Simulation summary

PET-OMAD-S (machine-learned potential) predicts that trigonal ZrMo2SiC4 [P3m1, no. 156] (-0.5% equibiaxial strain in (11-20)) has an average volume per atom of 12.7 Å3/atom.
DFT (r2SCAN) predicts that trigonal Y2NOCl [P3m1, no. 156] has a C33 of 111.5 GPa, a C44 of 35.16 GPa, a νH of 0.302, a polycrystalline P-wave velocity of 5.463 km/s, a speed of sound (shear waves, polycrystal) of 2.910 km/s and a Debye temperature ΘD from the average sound velocity of 371.6 K.
DFT (r2SCAN) gives tetragonal HfTa2Mn3 [I4/mmm, no. 139] (67% unlike-species pairs, I4/mmm ordering) (remark: doubtful: it includes the strain energy of another functional's geometry) a configurational energy (P4/mmm ordering taken as zero) of 2.407 meV/atom.
hybrid DFT (HSE06) gives tetragonal Sn3Cd3Se5Te [P4mm, no. 99] an electronic DOS in a window of about ±0.4 eV centered on the Fermi energy of 0.111 states/eV per atom.
DFT (r2SCAN) predicts that trigonal HgBe7S5Se3 [P3m1, no. 156] has an electron effective mass of 0.92 m₀.
DFT-PBEsol gives tetragonal PtTi4Al5 [P4/m, no. 83] (+2.4% axial strain along [001] at fixed cross-section) an electronic DOS in a window of about ±0.2 eV centered on the Fermi energy of 0.613 states/eV per atom, an elastic strain energy of 4.106 meV/atom and a σ_uniaxial (tensile > 0) of 3.619 GPa.
EV93 predicts that monoclinic Sr2GeF8 [C2/m, no. 12] has a calculated VBM–CBM gap of 5.82 eV.
DFT-PBEsol gives cubic Pd2MnGa [Fm-3m, no. 225] an E_f of -0.43 eV per atom. When it is measured, the formation enthalpy is -218 kJ/mol, or -0.565 eV/atom (L21).
AM05 gives Ta [Im-3m] an electronic DOS in a window of about ±0.2 eV centered on the Fermi energy of 1.363 states/eV per atom and an avg. Fermi velocity vF of 5.878 10⁵ m/s.
PET-OMAD-S+D3(BJ) (machine-learned potential) predicts that monoclinic Cd2Zn4S2TeSe3 [Cm, no. 8] has an average volume per atom of 23.3 Å3/atom.
rev-vdW-DF2 gives MgSe2 [P63/mmc] (remark: doubtful: the cell's symmetry or starting geometry may have kept it from a lower structure) an E_f of -0.36 eV per atom.
PET-OMat-S (machine-learned potential) predicts that trigonal Co3Al2Si [P-3m1, no. 164] has an average volume per atom of 11.2 Å3/atom.
hybrid DFT (HSE06) gives hexagonal Hf4CrAlN2 [P-6m2, no. 187] (remark: doubtful: it includes the strain energy of another functional's geometry) an E_f of -0.77 eV per atom.
hybrid DFT (HSE06) gives monoclinic Sr2CdPBi [P21/m, no. 11] a calculated smallest valence-to-conduction band gap at the same k-point of 0.543 eV.
DFT (r2SCAN) predicts that tetragonal Ni12In2AlGa [I4/mmm, no. 139] has a net magnetic moment μ of 0.21 μB/atom.
CHGNet 0.3.0+D3(BJ) (machine-learned potential) predicts that N [P63/mmc] (at 1.5 GPa) has an average volume per atom of 16.3 Å3/atom.
DFT (LDA) gives cubic Ru2FeAl [Fm-3m, no. 225] (remark: not the ground state) a frequency of the lowest Γ-point optical mode (negative values denote imaginary frequencies) of 212.0 cm^-1.
MACE-MPA-0 (machine-learned potential) predicts that triclinic Na3Cu3Sb2Se2S6 [P1, no. 1] has an E_f of -0.48 eV per atom.
DFT (r2SCAN) gives monoclinic Lu6Se5 [C2/m, no. 12] (-0.8% equibiaxial strain in (001)) a maximum first-shell bond length around lutetium of 2.897 angstrom and a relative change in the (001) interplanar spacing of 0.853 %.
HISS gives monoclinic Ag2Au6BiSb [C2, no. 5] a calculated VBM–CBM gap of 0.00 eV.
r2SCAN+D3(BJ) predicts that monoclinic C18H10Cl2N2O4 [P21/c, no. 14] (at p = 1.5 GPa) has a frequency of the lowest Γ-point optical mode (negative values denote imaginary frequencies) of 47.80 cm^-1.
HISS predicts that CoPtF6 [P-31c] has a largest on-site spin moment of 2.737 Bohr magnetons.
evGW0@PBEsol predicts that CB4Cl6O [R3m] (at 0.5 GPa) has a calculated VBM–CBM gap of 7.16 eV.
DFT-PBEsol predicts that FeAl4 [I4/m] has a frequency of the lowest Γ-point optical mode (negative values denote imaginary frequencies) of 162.7 cm^-1.
PBEsol+DMFT predicts that Co13Ir3 [P4/mmm] has a max. long-lived d moment (PM state) of 1.471 Bohr magnetons, a largest instantaneous d-electron local moment of 1.843 Bohr magnetons and a quasiparticle mass enhancement of 4.134.
DFT (r2SCAN) gives AgInBi [R3m] an E_f of 0.13 eV per atom.
MACE-MPA-0 (machine-learned potential) gives orthorhombic Y2SiGe [Amm2, no. 38] a bulk modulus B0 of 78 GPa.
DFT-PBEsol predicts that Y2ScAlO6 [C2/m] has an average volume per atom of 11.2 Å3/atom.
DFT-PBEsol predicts that tetragonal Ti2Zr2O [P4/mmm, no. 123] has an electronic DOS in a window of about ±0.2 eV centered on the Fermi energy of 1.098 states/eV per atom.
Hartree-Fock predicts that monoclinic SnS2 [P21/c, no. 14] has a calculated VBM–CBM gap of 9.24 eV. As measured, SnS2 (hexagonal, P-3m1) has a band gap of 2.22 eV (300 K).
PET-OMAD-S (machine-learned potential) predicts that orthorhombic MgCd5S6 [C222, no. 21] has an average volume per atom of 24.3 Å3/atom.
OFR2 gives orthorhombic Mn2CoSi3 [Cmmm, no. 65] an electronic DOS in a window of about ±0.4 eV centered on the Fermi energy of 0.458 states/eV per atom and a largest on-site spin moment of 1.952 Bohr magnetons.